DFT results

Task: estimate the DFT-PBEsol result for orthorhombic ordered In$_{0.5}$Al$_{3.5}$NP$_3$ [Pmm2] (+2.4% [010] uniaxial strain).
Answer: energy relative to the unstrained structure 4.043 meV atom⁻¹ and uniaxial stress σ (positive in tension) 2.994 GPa

Q: What does EAM (force field) give for monoclinic Fe$_5$Co$_3$NiPd [Cm] (+1.5% [010] uniaxial strain)?
A: The energy relative to the unstrained structure is 1.336 meV atom⁻¹ and the uniaxial stress σ (positive in tension) is 2.448 GPa.

Q: What does rev-vdW-DF2 give for monoclinic ZrTa$_2$SnSe$_8$ [P2/m] (+2% strain along the [010] axis, no transverse cell relaxation)?
A: The energy relative to the unstrained structure is 2.560 meV atom⁻¹ and the uniaxial stress σ (positive in tension) is 1.695 GPa.

Q: What does EAM (force field) give for rhombohedral Ti$_7$Mo$_6$ [R$\bar{3}$m] (+1.5% biaxial strain in (0001), no Poisson relaxation)?
A: The energy relative to the unstrained structure is 6.419 meV atom⁻¹ and the average in-plane normal stress (+ tensile, − compressive) is 3.715 GPa.

Task: estimate the EAM (force field) result for tetragonal Fe$_5$Co$_2$Ni [I4/mmm] (+2% biaxial strain parallel to (001)).
Answer: energy relative to the unstrained structure 3.802 meV atom⁻¹ and average in-plane normal stress (+ tensile, − compressive) 2.706 GPa

Q: What does PET-MAD-S 1.6 (machine-learned potential) give for monoclinic Mo$_2$S$_3$ [P2$_1$/m] (+1.5% biaxial strain parallel to (001))?
A: The energy relative to the unstrained structure is 3.387 meV atom⁻¹ and the average in-plane normal stress (+ tensile, − compressive) is 2.122 GPa.

Q: What does rev-vdW-DF2 give for trigonal SiP$_2$O$_6$F$_2$ [P$\bar{3}$] (+1.5% biaxial strain parallel to (0001))?
A: The energy relative to the unstrained structure is 1.751 meV atom⁻¹ and the average in-plane normal stress (+ tensile, − compressive) is 1.931 GPa.

Q: What does PET-OMat-S (machine-learned potential) give for trigonal PtTl$_2$F$_6$ [P$\bar{3}$m1] (+1.5% [1$\bar{1}$00] uniaxial strain)?
A: The energy relative to the unstrained structure is 0.220 meV atom⁻¹ and the uniaxial stress σ (positive in tension) is 0.279 GPa.

Task: estimate the MACE-MPA-0 (machine-learned potential) result for cubic SrVO$_3$ [Pm$\bar{3}$m] (shear strain of +6.75% between the [110] and [001] directions).
Answer: energy relative to the unstrained structure 14.79 meV atom⁻¹ and τ 5.804 GPa

Q: What does hybrid DFT (HSE06) give for orthorhombic Ba$_4$Mg$_4$AsP$_3$O$_2$ [Amm2] (-4.5% biaxial strain in (010), no Poisson relaxation) (remark: doubtful: two programs disagree under PBEsol)?
A: The energy relative to the unstrained structure is 43.03 meV atom⁻¹.

Q: What does hybrid DFT (HSE06) give for trigonal RuCo$_6$Ag$_3$ [P3m1] (+1.2% [1$\bar{1}$00] uniaxial strain) (remark: doubtful)?
A: The energy relative to the unstrained structure is 0.577 meV atom⁻¹ and the uniaxial stress σ (positive in tension) is 1.308 GPa.

Task: estimate the PET-OMat-S (machine-learned potential) result for GdHgGa [P63/mmc] (+1% uniaxial strain along [1-100]).
Answer: energy relative to the unstrained structure 0.670 meV atom⁻¹ and uniaxial stress σ (positive in tension) 0.801 GPa

Task: estimate the GFN1-xTB (tight binding) result for brookite (TiO$_2$) (shear strain of +3.38% between the [001] and [010] directions).
Answer: energy relative to the unstrained structure 2.104 meV atom⁻¹ and τ 2.080 GPa

Q: What does r²SCAN+rVV10 give for triclinic Mg$_2$V$_2$O$_7$ [P$\bar{1}$] (+0.5% [010] uniaxial strain)?
A: The energy relative to the unstrained structure is 0.131 meV atom⁻¹ and the uniaxial stress σ (positive in tension) is 0.588 GPa.

Q: What does PET-OMat-S (machine-learned potential) give for tetragonal PtPd$_2$Au [P4/mmm] (+3% biaxial strain in (001), no Poisson relaxation)?
A: The energy relative to the unstrained structure is 29.39 meV atom⁻¹ and the average in-plane normal stress (+ tensile, − compressive) is 9.063 GPa.

Task: estimate the DFT (r2SCAN) result for trigonal NaFeAlH$_6$ [P312] (+1.5% biaxial strain in (0001), no Poisson relaxation).
Answer: energy relative to the unstrained structure 2.168 meV atom⁻¹ and average in-plane normal stress (+ tensile, − compressive) 2.798 GPa

Q: What does hybrid DFT (HSE06) give for cubic Cs$_2$NaZnF$_6$ [Fm$\bar{3}$m] (-1% biaxial strain parallel to (111))?
A: The energy relative to the unstrained structure is 0.744 meV atom⁻¹ and the average in-plane normal stress (+ tensile, − compressive) is -0.736 GPa.

Q: What does PET-OMat-S (machine-learned potential) give for rhombohedral TiBi$_2$FeO$_6$ [R$\bar{3}$] (+3% biaxial strain parallel to (0001))?
A: The energy relative to the unstrained structure is 16.48 meV atom⁻¹ and the average in-plane normal stress (+ tensile, − compressive) is 6.453 GPa.

Task: estimate the mBEEF result for V2TiSi2C5 [P3m1] (+1% biaxial strain in the (0001) plane, other dimensions held).
Answer: energy relative to the unstrained structure 3.385 meV atom⁻¹ and average in-plane normal stress (+ tensile, − compressive) 5.011 GPa

Q: What does r²SCAN+rVV10 give for monoclinic NbP$_2$ [C2/m] (-3% biaxial strain parallel to (010))?
A: The energy relative to the unstrained structure is 38.24 meV atom⁻¹ and the average in-plane normal stress (+ tensile, − compressive) is -12.88 GPa.

Task: estimate the rev-vdW-DF2 result for α-NbO2 [I41/a] (-1% biaxial strain in the (001) plane).
Answer: energy relative to the unstrained structure 2.434 meV atom⁻¹ and average in-plane normal stress (+ tensile, − compressive) -3.373 GPa

Q: What does DFT (r2SCAN) give for trigonal In$_5$GaSb$_5$As [P3m1] (+1.5% biaxial strain in (0001), no Poisson relaxation)?
A: The energy relative to the unstrained structure is 4.968 meV atom⁻¹ and the average in-plane normal stress (+ tensile, − compressive) is 1.573 GPa.

Q: What does SevenNet-l3i5 (machine-learned potential) give for tetragonal Nb$_2$Mo$_5$ [I4/mmm] (+1.6% [110] uniaxial strain)?
A: The energy relative to the unstrained structure is 1.105 meV atom⁻¹ and the uniaxial stress σ (positive in tension) is 1.351 GPa.

Task: estimate the DFT (r2SCAN) result for orthorhombic Fr$_3$KBr$_4$ [Cmmm] (-1.5% [010] uniaxial strain).
Answer: energy relative to the unstrained structure 1.173 meV atom⁻¹ and uniaxial stress σ (positive in tension) -0.485 GPa

Q: What does PET-OMAD-S (machine-learned potential) give for rhombohedral Ga$_2$AlB$_2$P$_5$ [R3m] (+1% [0001] uniaxial strain)?
A: The energy relative to the unstrained structure is 1.122 meV atom⁻¹ and the uniaxial stress σ (positive in tension) is 2.130 GPa.

Q: What does PET-OMat-S (machine-learned potential) give for monoclinic ordered Ta$_{0.2}$Nb$_{0.8}$Ru [P2/m] (+2.4% strain along the [001] axis, no transverse cell relaxation)?
A: The energy relative to the unstrained structure is 9.216 meV atom⁻¹ and the uniaxial stress σ (positive in tension) is 7.476 GPa.

Task: estimate the rev-vdW-DF2 result for Sn2WMoS8 [P3m1] (-1.5% uniaxial strain along [1-100]) (remark: doubtful: the cells may differ in a second way, such as a distortion that only some of them made, so their differences needn't come from the stated change).
Answer: energy relative to the unstrained structure 2.074 meV atom⁻¹

Q: What does DFT (r2SCAN) give for tetragonal Cu$_2$CdGeSe$_4$ (+2% biaxial strain in (001), no Poisson relaxation)?
A: The energy relative to the unstrained structure is 7.408 meV atom⁻¹ and the average in-plane normal stress (+ tensile, − compressive) is 2.562 GPa.

Task: estimate the PET-MAD-S 1.6 (machine-learned potential) result for cubic ordered CdTe$_{0.75}$Se$_{0.25}$ [P$\bar{4}$3m] (+0.8% biaxial strain parallel to (001)).
Answer: energy relative to the unstrained structure 0.471 meV atom⁻¹ and average in-plane normal stress (+ tensile, − compressive) 0.281 GPa

Task: estimate the PET-OMat-S (machine-learned potential) result for In2Zr2Se3S3 [Pm] (+2% biaxial strain in the (001) plane).
Answer: energy relative to the unstrained structure 3.413 meV atom⁻¹ and average in-plane normal stress (+ tensile, − compressive) 0.985 GPa

Q: What does r²SCAN+D3(BJ)-ATM give for orthorhombic Ce$_2$O$_2$Cl$_5$ [Cmmm] (-0.75% biaxial strain parallel to (010))?
A: The energy relative to the unstrained structure is 1.157 meV atom⁻¹ and the average in-plane normal stress (+ tensile, − compressive) is -1.106 GPa.

Q: What does DFT-PBEsol give for tetragonal K$_2$CuAuCl$_6$ [I4/mmm] (+1% biaxial strain parallel to (001))?
A: The energy relative to the unstrained structure is 0.537 meV atom⁻¹ and the average in-plane normal stress (+ tensile, − compressive) is 0.581 GPa.